DFT results

## zinc-blende SiC, (1 1 0) slab, 10.9 Å thick hydrogen-passivated film
GGA-PBEsol results
electron affinity χ: 3.37 eV

## γ-SnF2 in P41212, (001) surface, 6.2 Å film
HSE06@PBE results
electron affinity χ: 2.59 eV

## KF, (110) slab, thickness ≈ 11 Å, Ag substituted for the outermost K
GGA-PBEsol results
electron affinity χ: 4.39 eV

## NaCl, (1 1 0) slab, thickness t = 4.0 Å
revPBE results
electron affinity χ: 1.80 eV
experiment: NaCl (rock salt, Fm-3m): electron affinity 0.5 eV (single crystal, from lowering of Na work function at Na colloids in NaCl, photoconductivity versus photoemission threshold)

## Lu2Se3 in Immm, (010) surface, 5.5 Å film
r²SCAN results
electron affinity χ: 3.68 eV

## orthorhombic GaTaO4 in Pmc2_1, (0 1 0) slab, thickness t = 10.0 Å
GGA-PBE results
electron affinity χ: 4.65 eV

## rhombohedral YLuAsBi in R3m, (11-20) slab, thickness t = 4.2 Å
GGA-PBE results
electron affinity χ: 3.65 eV

## hexagonal CdTe, (10-10) slab, thickness t = 8.1 Å
PW91 results
electron affinity χ: 3.95 eV
experiment: CdTe (zinc blende, F-43m): electron affinity 4.3 eV

## GaAl3As4 in Cm, (010) surface, 8.0 Å film
LDA results
electron affinity χ: 4.09 eV

## rhombohedral CdZnSSe in R3m, (11-20) slab, thickness t = 8.1 Å
GGA-PBEsol results
electron affinity χ: 4.11 eV

## hexagonal Gd2O3, (0001) slab, thickness t = 17.9 Å
GGA-PBE results
electron affinity χ: 2.92 eV
experiment: Gd2O3 (Ia-3): electron affinity 2.5 eV

## HfO2 in P42/nmc, (100) surface, 7.2 Å film
GGA-PBEsol results
electron affinity χ: 2.10 eV
experiment: HfO2 (phase not stated): electron affinity 2.7 eV

## monoclinic Hf2N2O in C2/c, (0 0 1) slab, thickness t = 7.2 Å
LAK results
electron affinity χ: 3.71 eV

## beta-GaSe, atomically thin sheet, 2L
HSE06@PBE results
electron affinity χ: 3.63 eV
experiment: GaSe (phase not stated): electron affinity 3.35 eV

## BaCaF4 in R-3m, (11-20) surface, 4.1 Å film
PW91 results
electron affinity χ: 1.20 eV

## rhombohedral ordered Ga0.5Al0.5P in R3m, (11-20) slab, thickness t = 5.8 Å
WC results
electron affinity χ: 4.97 eV

## rhombohedral Bi2Te3 in R-3m, atomically thin sheet, 2L
HSE06@PBE results
electron affinity χ: 4.25 eV
experiment: Bi2Te3 (R-3m): electron affinity 5.2 eV

## trigonal Al2CS in P3m1, (11-20) slab, thickness t = 6.9 Å
r²SCAN results
electron affinity χ: 3.15 eV

## As4S3Se3 in Cm, sheet, 2 layers
LDA results
remark: doubtful
electron affinity χ: 4.54 eV

## tetragonal ordered PbS0.5Se0.5 in P4/nmm, (1 0 0) slab, thickness t = 4.3 Å
HSE06@PBE results
electron affinity χ: 2.99 eV

## Ge3H, atomically thin sheet
GGA-PBEsol results
electron affinity χ: 4.02 eV

## triclinic GaAl4AsSb4 in P1, (0 1 0) slab, thickness t = 4.3 Å
GGA-PBE results
electron affinity χ: 3.70 eV

## rhombohedral InBNP in R3m, (11-20) slab, thickness t = 6.8 Å
GGA-PBE results
electron affinity χ: 4.37 eV

## BaS, (110) slab, thickness ≈ 11 Å, Ca substituted for the outermost Ba
GGA-PBEsol results
electron affinity χ: 3.14 eV

## monoclinic In2AlAs3 in Cc, (0 1 0) slab, thickness t = 12.8 Å
GGA-PBEsol results
electron affinity χ: 4.09 eV

## β-Si3N4 in P6_3/m, (0001) slab, thickness t = 7.3 Å
HSE06 results
electron affinity χ: 3.43 eV
experiment: Si3N4 (amorphous): electron affinity 2.1 eV

## monoclinic W2MoS5Se in Cm, atomically thin sheet, layer number N = 1
PBE+D3(BJ) results
remark: doubtful
electron affinity χ: 4.02 eV

## monoclinic ordered W0.5Mo0.5Te2 in C2/m, atomically thin sheet, layer number N = 1
HSE06@PBE results
electron affinity χ: 3.26 eV

## chalcopyrite MgSiN2 in I-42d, (110) surface, 9.8 Å film
HSE06@PBE results
electron affinity χ: 2.32 eV

## beta-Ge3N4 in P63/m, (0001) surface, 6.2 Å film
HSE06@PBE results
electron affinity χ: 4.83 eV

## trigonal ordered In0.5Al0.5N in P3m1, (11-20) slab, thickness t = 5.0 Å
HSE06@PBE results
electron affinity χ: 4.28 eV

## zinc-blende InSb in F-43m, (110) surface, 9.1 Å film
LDA results
electron affinity χ: 4.07 eV
experiment: electron affinity 4.59 eV (single crystal, (110) face, photoelectric threshold minus gap)